Calculated properties

## rhombohedral Al4C3 (R-3m), (11-20) surface, 8.3 Å film
LDA results
average nearest-neighbour interatomic distance: 1.943 Å
geometric slab thickness excluding atomic radii: 6.809 Å
shortest interatomic distance d_min: 1.905 Å

## (11-20) hcp metallic silver surface (No. 194), 7.2 Å film
PBEsol results
average nearest-neighbour interatomic distance: 2.769 Å
geometric slab thickness excluding atomic radii: 5.540 Å
shortest interatomic distance d_min: 2.769 Å

## Sb4S3Te3 (No. 8), 2D sheet, 2 layers
PBE+D3(BJ) results
average nearest-neighbour interatomic distance: 2.768 Å
thickness between the outermost atoms: 17.02 Å
mean interlayer d-spacing: 9.698 Å

## (11-20) lithium zinc antimonide surface (No. 186), 8.7 Å film
LDA results
average nearest-neighbour interatomic distance: 2.616 Å
geometric slab thickness excluding atomic radii: 6.796 Å
shortest interatomic distance d_min: 2.551 Å

## Fe3Ga, film with its surfaces parallel to the (111) planes, about 8 Å thick, with Pt for the outermost Fe
PBE results
average nearest-neighbour interatomic distance: 2.559 Å
thickness between the outermost atoms: 7.090 Å
distance from a substituent to the closest unsubstituted atom of the slab: 2.608 Å

## PdAuSn8, film with its surfaces parallel to the (010) planes, about 12 Å thick (on the ordered crystal's own axes), with Bi for the outermost Sn
PBEsol results
average nearest-neighbour interatomic distance: 2.831 Å
thickness between the outermost atoms: 9.102 Å
distance from a substituent to the closest unsubstituted atom of the slab: 2.913 Å

## (10-11) Pd2Cu3 surface (No. 166), 9.3 Å film
PBE results
average nearest-neighbour interatomic distance: 2.529 Å
geometric slab thickness excluding atomic radii: 8.114 Å
shortest interatomic distance d_min: 2.469 Å

## (100) zirconium titanate surface (No. 119), 5.8 Å film
LDA results
average nearest-neighbour interatomic distance: 1.884 Å
geometric slab thickness excluding atomic radii: 4.824 Å
shortest interatomic distance d_min: 1.742 Å

## (010) platinum digermanide surface (No. 58), 15.5 Å film
PBEsol results
average nearest-neighbour interatomic distance: 2.481 Å
geometric slab thickness excluding atomic radii: 13.83 Å
shortest interatomic distance d_min: 2.445 Å

## (11-20) θ-tantalum(III) nitride surface (No. 187), 5.8 Å film
PBEsol results
average nearest-neighbour interatomic distance: 2.101 Å
geometric slab thickness excluding atomic radii: 4.178 Å
shortest interatomic distance d_min: 2.044 Å

## (010) HfSnO4 surface (No. 14), 7.2 Å film
PBEsol results
average nearest-neighbour interatomic distance: 2.003 Å
geometric slab thickness excluding atomic radii: 6.807 Å
shortest interatomic distance d_min: 1.968 Å

## (010) TaW surface (No. 65), 13.9 Å film
PBE results
average nearest-neighbour interatomic distance: 2.762 Å
geometric slab thickness excluding atomic radii: 11.58 Å
shortest interatomic distance d_min: 2.701 Å

## (110) Ti2CuAl surface (No. 47), 9.2 Å film
r2SCAN results
average nearest-neighbour interatomic distance: 2.653 Å
geometric slab thickness excluding atomic radii: 7.208 Å
shortest interatomic distance d_min: 2.624 Å

## aurous bromide (No. 138), 2D sheet, 1 layer
PBE+D3(BJ) results
remark: doubtful
average nearest-neighbour interatomic distance: 2.498 Å

## (100) GeTiO4 surface (No. 65), 6.5 Å film
PBE results
average nearest-neighbour interatomic distance: 1.844 Å
geometric slab thickness excluding atomic radii: 5.954 Å
shortest interatomic distance d_min: 1.785 Å

## (10-10) Mg3Cd3S3Te2Se surface (No. 157), 6.5 Å film
PBE results
average nearest-neighbour interatomic distance: 2.513 Å
geometric slab thickness excluding atomic radii: 4.936 Å
shortest interatomic distance d_min: 2.386 Å

## (11-20) ZrTi2 surface (No. 187), 4.7 Å film
r2SCAN results
average nearest-neighbour interatomic distance: 2.757 Å
geometric slab thickness excluding atomic radii: 2.986 Å
shortest interatomic distance d_min: 2.725 Å

## (100) NiAl2 surface (No. 12), 18.9 Å film
PBEsol results
average nearest-neighbour interatomic distance: 2.485 Å
geometric slab thickness excluding atomic radii: 17.29 Å
shortest interatomic distance d_min: 2.446 Å

## (11-20) manganese monoantimonide surface (No. 194), 4.0 Å film
PBEsol results
average nearest-neighbour interatomic distance: 2.596 Å
geometric slab thickness excluding atomic radii: 2.753 Å
shortest interatomic distance d_min: 2.596 Å

## CuAsS, film with its surfaces parallel to the (001) planes, about 11 Å thick, with Bi for the outermost As
PBEsol results
average nearest-neighbour interatomic distance: 2.244 Å
thickness between the outermost atoms: 10.46 Å
distance from a substituent to the closest unsubstituted atom of the slab: 2.542 Å

## TiTaSi4 (P2/c), (001) surface, 4.1 Å film
PBEsol results
average nearest-neighbour interatomic distance: 2.444 Å
geometric slab thickness excluding atomic radii: 3.035 Å
shortest interatomic distance d_min: 2.381 Å

## elemental bismuth, film with its surfaces parallel to the (11-20) planes, about 14 Å thick, with Sn for the outermost Bi
PBE results
average nearest-neighbour interatomic distance: 3.051 Å
thickness between the outermost atoms: 11.09 Å
distance from a substituent to the closest unsubstituted atom of the slab: 3.046 Å

## (100) Ni2GaAs surface (No. 31), 6.9 Å film
PBE results
average nearest-neighbour interatomic distance: 2.341 Å
geometric slab thickness excluding atomic radii: 5.595 Å
shortest interatomic distance d_min: 2.307 Å

## (11-20) delafossite silver gallate surface (No. 166), 7.5 Å film
r2SCAN results
average nearest-neighbour interatomic distance: 1.953 Å
geometric slab thickness excluding atomic radii: 6.068 Å
shortest interatomic distance d_min: 1.836 Å

## (110) ScPdZnAl surface (No. 216), 6.8 Å film
PBE results
average nearest-neighbour interatomic distance: 2.673 Å
geometric slab thickness excluding atomic radii: 5.282 Å
shortest interatomic distance d_min: 2.639 Å

## (0001) hcp cobalt metal surface (No. 194), 9.9 Å film
PBEsol results
average nearest-neighbour interatomic distance: 2.401 Å
geometric slab thickness excluding atomic radii: 7.840 Å
shortest interatomic distance d_min: 2.390 Å

## ScHfSi (P63/mmc), (10-10) surface, 4.0 Å film
PBEsol results
average nearest-neighbour interatomic distance: 2.746 Å
geometric slab thickness excluding atomic radii: 3.351 Å
shortest interatomic distance d_min: 2.688 Å

## Li2AgGe (R-3m), (10-11) surface, 7.7 Å film
PBE results
average nearest-neighbour interatomic distance: 2.616 Å
geometric slab thickness excluding atomic radii: 8.017 Å
shortest interatomic distance d_min: 2.570 Å

## α-SnO (P4/nmm), sheet, 5 layers
PBE+D3(BJ) results
average nearest-neighbour interatomic distance: 2.244 Å
thickness between the outermost atoms: 21.47 Å
mean interlayer d-spacing: 4.779 Å

## SiTe2 (P-3m1), sheet, 1 layer
PBE+D3(BJ) results
average nearest-neighbour interatomic distance: 2.710 Å
thickness between the outermost atoms: 3.256 Å
length of lattice vector a: 3.752 Å

## (001) molybdenum surface (No. 229), 7.9 Å film
PBE results
average nearest-neighbour interatomic distance: 2.659 Å
geometric slab thickness excluding atomic radii: 6.021 Å
shortest interatomic distance d_min: 2.635 Å

## (11-20) NaCaLaI6 surface (No. 149), 11.9 Å film
PBE results
average nearest-neighbour interatomic distance: 3.098 Å
geometric slab thickness excluding atomic radii: 11.70 Å
shortest interatomic distance d_min: 2.950 Å